DFT results

r2SCAN+rVV10 gives the reaction Te (adatom) + P (top layer) → Te (top layer) + P (adatom) (incorporation of an adatom) on clean GaP(110) surface (in-plane supercell area of 1.25 nm²) a mean length of the Te atom's bonds to the host (as an adatom) of 2.70 Å and a mean length of the Te atom's bonds to the host (in the top layer) of 2.73 Å.